Simulation summary

When FeV₂S₆ (C2/m, no. 12) is calculated with rVV10, the average of the 6 shortest interatomic distances from the Fe site is 2.324 Å.

When FePtF₆ (R3̄, no. 148) (fixed CuPtF₆ cell) is calculated with r2SCAN meta-GGA, the average of the 6 shortest interatomic distances from the Fe site is 1.948 Å.

We ran GGA-PBEsol on FeAlO4 (P21/c) (remark: not the ground state) and found that its average of the 6 shortest interatomic distances from the Fe site is 1.835 Å.

We ran rVV10 on FeGa2S4 (C2/m) and found that its average of the 6 shortest interatomic distances from the Fe site is 2.343 Å.

We ran GGA-PBEsol on FeGe₃Se₂Te₂ (Cm, no. 8) (remark: not the ground state) and found that its average of the 6 shortest interatomic distances from the Fe site is 2.684 Å.